Computed values

## Na2W5O16 (Fmm2)
DFT (r2SCAN) results
volume: 13 Å^3/atom

## Cs3Ag3P2 (R-3m, no. 166)
r2SCAN+rVV10 results
enthalpy of formation: -0.4 eV/atom

## TiCoGe (P-62m, no. 189)
DFT (PBE) results
net magnetization: 0.0 Bohr magnetons per atom

## BaCuBi (P63/mmc)
r2SCAN+rVV10 results
enthalpy of formation: -0.7 eV/atom

## MoBe2C2 (P6_3/mmc, no. 194)
DFT (PBE) results
theoretical density: 5.65 g/cm^3
signed distance to the hull of all other phases (positive above): -6 meV/atom
E_coh: 6.10 eV/atom
DOS at EF: 0.01 per eV per atom

## NiVO3 (P-1), j: 0.2, double counting: following, kelvin: 600
PBEsol+DMFT at 600 K with J = 0.2 eV results
relative DMFT spectral weight of the magnetic ions at the poorer gap edge (taken as 0 for no gap or a gap set by a wide band): 0.0 %

## Os2HfSi (Fm-3m, no. 225)
DFT (r2SCAN) results
net magnetization: 0.0 Bohr magnetons per atom

## Sc2UHfN4 (I4/mmm, no. 139)
DFT (r2SCAN) results
volume: 12 Å^3/atom

## Rh3CuGa2 (P-3m1, no. 164)
DFT (PBE) results
enthalpy of formation: -0.5 eV/atom

## BaZnAsF (P4/nmm, no. 129)
r2SCAN+rVV10 results
net magnetization: 0.0 Bohr magnetons per atom

## KPdO3 (R-3, no. 148)
DFT (r2SCAN) results
volume: 15 Å^3/atom

## Rb2Ca9Se9 (I4/mmm, no. 139)
r2SCAN+rVV10, harmonic results
lowest Γ-point optical phonon frequency (r2SCAN, negative if imaginary): 17 cm-1
largest vibrational wavenumber at the Brillouin-zone centre (r2SCAN, LO shift omitted): 225 cm-1
minimum r2SCAN phonon frequency at cell-doubling zone-boundary points (negative if imaginary): 4 cm-1
softest unstable phonon frequency calculated with the r2SCAN functional (negative, or 0 if there is none): 0 cm-1
ω_max (r2SCAN): 257 cm-1
centre of gravity of the r²SCAN vibrational density of states: 140 cm-1

## LiNi2OsO6 (Pmn2_1, no. 31)
a learned potential, which relaxed it where DFT didn't results
V (MLIP-relaxed): 9.99 Å^3/atom
MLIP formation energy of the MLIP-relaxed structure: -1.235 eV/atom
ML-predicted energy above hull at the ML-relaxed geometry: 49 meV/atom

## LaPtSn (P6_3mc, no. 186)
DFT (r2SCAN) results
enthalpy of formation: -1.1 eV/atom

## PaNiSi (P-6m2, no. 187)
DFT (r2SCAN) results
modulus of rigidity: 58 GPa
elastic modulus: 154 GPa

## TlCrS2 (R3m)
DFT (r2SCAN) results
theoretical density: 6.61 g/cm^3
signed distance to the hull of all other phases (positive above): 244 meV/atom
E_coh: 3.48 eV/atom
DOS at EF: 0.33 per eV per atom

## LiPaCu2P2 (P-3m1, no. 164)
DFT (r2SCAN) results
volume: 15 Å^3/atom

## Lu3O4I (R-3m, no. 166)
DFT (PBE) results
theoretical density: 8.83 g/cm^3
signed distance to the hull of all other phases (positive above): 125 meV/atom
E_coh: 6.35 eV/atom

## Y2CuO4 (Cmce, no. 64), double counting: following, kelvin: 600
PBEsol+DMFT at 600 K, paramagnetic results
maximum persistent local magnetic moment along one axis in the paramagnetic state (DMFT): 0.8 μ_B
maximum root-mean-square z component of the instantaneous local moment in DMFT: 0.92 μ_B

## Na2Al2O(BO3)2 (P312, no. 149)
r2SCAN+U results
computed min. direct gap: 5.11 eV

## KTlBr2 (Amm2)
r2SCAN+rVV10 results
modulus of rigidity: 8 GPa
elastic modulus: 22 GPa

## AgMgZrF7 (P-1)
the learned potential PET-MAD, at its own relaxed structure and not DFT's results
V (MLIP-relaxed): 11.96 Å^3/atom
MLIP formation energy of the MLIP-relaxed structure: -3.429 eV/atom
ML-predicted energy above hull at the ML-relaxed geometry: 7 meV/atom

## TaWRe (Cmmm, no. 65)
DFT (r2SCAN) results
net magnetization: 0.0 Bohr magnetons per atom

## TlLaHf2S6 (Pmn2_1, no. 31)
hybrid DFT (HSE06) results
computed electronic band gap: 1.8 eV

## RbVO2 (I-42d)
r2SCAN+rVV10 results
net magnetization: 0.5 Bohr magnetons per atom

## Sn2TcO6 (P4_2/mnm, no. 136)
DFT (r2SCAN) results
computed electronic band gap: 1.1 eV

## NaMn2AcO6 (Fm-3m, no. 225)
DFT (r2SCAN) results
volume: 11 Å^3/atom

## NbCoB2 (Pnma)
DFT (r2SCAN) results
maximum on-site magnetic moment: 1.12 μ_B
Js: 0.00 T
Fermi-level spin polarization magnitude: 0.0 %
ferromagnetic stabilization energy relative to the lowest competing magnetic order: -18.3 meV per magnetic atom

## Ti3O (R-3m, no. 166)
a learned potential, which relaxed it where DFT didn't results
V (MLIP-relaxed): 13.49 Å^3/atom
MLIP formation energy of the MLIP-relaxed structure: -1.417 eV/atom
ML-predicted energy above hull at the ML-relaxed geometry: 90 meV/atom

## Rb2KOsO4 (I4/mmm, no. 139)
DFT (r2SCAN) results
net magnetization: 0.0 Bohr magnetons per atom

## Hf3Sn (Pm-3m)
DFT (r2SCAN) results
bulk modulus K: 118 GPa

## La3NiO6 (P2/m)
r2SCAN+U results
enthalpy of formation: -3.1 eV/atom